First-principles data

compound; space group; functional; result
C9H8N4; P42/n, tetragonal; r2SCAN+rVV10; "bulk over shear modulus 2.55; longitudinal sound speed 3.59 km/s; transverse sound speed 1.82 km/s; mean sound speed 2.04 km/s; Debye temperature 277 K; minimum lattice thermal conductivity 0.83 W/(m K)"
ScTi2W; P4/mmm, tetragonal; r²SCAN; "plasma frequency 3.75 eV; rms Fermi velocity 3.41 ×10⁵ m/s; resistivity times mean free path 12.2 ×10⁻¹⁶ Ω m²; lowest plasma frequency 3.25 eV; highest plasma frequency 3.98 eV; resistivity times mean free path along best axis 10.7 ×10⁻¹⁶ Ω m²"
La2AgAlSe5; Cmc21; r2SCAN+rVV10; "hole mass (along c) 1.2 m_e; hole mass (along a) 1.8 m_e; hole mass (along b) 2.3 m_e"
CTGS; P321, trigonal; r2SCAN shifted to the HSE06 gap; "onset of direct absorption at 1 per μm 5.99 eV; calculated onset above band gap 0.10 eV; onset of direct absorption at 10 per μm 6.11 eV; direct absorption at 589 nm 0.00 per μm; efficiency of an ideal solar cell 0.5 μm thick by direct absorption 0.0 %"
Sc11Pd4Al9; Cmmm, orthorhombic; r²SCAN; "unscreened plasma energy of free electrons 2.70 eV; least unscreened plasma energy over polarisations 1.52 eV; lowest plasmon 13.54 eV; plasmonic quality −ε1/ε2 at 633 nm 0.02; sunlight absorbed by an opaque piece 42 %; daylight through a 10 nm film 21 %"
Cu2Co3O8; P-1, triclinic; r2SCAN+U; "electrons per atom (filled shells, Cu 3d) 9.0; band centre from the valence band top (filled shells, Cu 3d) -4.68 eV; electrons per atom (filled shells, Co 3d) 7.1; band centre from the valence band top (filled shells, Co 3d) -2.66 eV; electrons per atom (filled shells, O 2p) 4.9; band centre from the valence band top (filled shells, O 2p) -3.65 eV"
SrNi2Zn; R-3m, rhombohedral; r²SCAN; "width of hyperbolic range 0.00 eV; mean interband ε2 from 800 to 2500 nm 18"
HfTi4Os; C2/m, monoclinic; r²SCAN; "states at Fermi level with spin-orbit coupling 0.78 per eV per atom; cohesive energy with spin-orbit coupling 5.69 eV/atom"
RbNiPdF6; C2, monoclinic; r2SCAN+U; "site moments (Ni) 1.74 μB; site moments (Pd) 0.62 μB"
Cs3BiSe3; P213, cubic; r2SCAN+rVV10; "mean Bader basin volume (Cs) 39.8 Å³; mean Bader basin volume (Bi) 37.5 Å³; mean Bader basin volume (Se) 44.8 Å³"
Sm2MgIrO6; P21/c, monoclinic; r²SCAN; "hole mass (along b) 2.6 m_e; hole mass (at 19° from a) 7.3 m_e; hole mass (at 19° from the normal to the ab plane) 19 m_e"
Y4ScIr5; P4/mmm, tetragonal; r²SCAN; "interband ε2 (3 eV) 7.3; interband ε2 (5 eV) 13"